Simulation summary

- amorphous Ga2O3, Ga atom (neighbours O at 1.82, 1.83, 1.85 and 1.85 Å; nearest metal Ga at 2.96 Å; 2.15 Å from the defect) at an O vacancy with one H 3.4 Å away (charge 0; as H on metal; the missing O was bonded to 3 Ga; the metals nearest to the vacant site are Ga at 2.2 Å, Ga at 2.4 Å, Ga at 2.6 Å, Ga at 3.1 Å and Ga at 3.3 Å): HSE06 on r2SCAN geometries (remark: not checked against measurements; a learned potential made the glass; this method's Ga and In couplings were 30 to 70% too small in two measured radicals; the isotropic part lacks core polarization; this form is never the stable one in HSE06) isotropic hyperfine parameter for ⁶⁹Ga -13.6 MHz, ⁶⁹Ga principal hyperfine coupling (smallest in magnitude) -13.3 MHz, intermediate-magnitude principal component of the gallium-69 hyperfine interaction -13.6 MHz, ⁶⁹Ga hyperfine principal value (largest in magnitude) -13.8 MHz
- amorphous Ga-Zn oxide (Ga:Zn = 2:1), Ga atom (neighbours O at 1.83, 1.84 and 1.87 Å; nearest metal Ga at 2.71 Å; 1.72 Å from the defect) with the most spin in its sphere at an O vacancy (charge +1; the missing O was bonded to 2 Ga and 1 Zn; nearest metals Ga at 1.7 Å, Ga at 1.7 Å, Zn at 2.1 Å, Zn at 3.6 Å and Zn at 3.8 Å): r2SCAN (remark: not checked against measurements; a learned potential made the glass; this method's Ga and In couplings were 30 to 70% too small in two measured radicals; the isotropic part lacks core polarization; this form is never the stable one in HSE06) isotropic hyperfine parameter for ⁶⁹Ga 1193 MHz, ⁶⁹Ga principal hyperfine coupling (smallest in magnitude) 1134 MHz, intermediate-magnitude principal component of the gallium-69 hyperfine interaction 1137 MHz, ⁶⁹Ga hyperfine principal value (largest in magnitude) 1309 MHz